DFT results

[r²SCAN] ScLiSiAs in P4/nmm: theoretical band gap = 0.00 eV